DFT results

CdZnGe2O6 (space group No. 14); r2SCAN meta-GGA; volume: 12.1 A^3/atom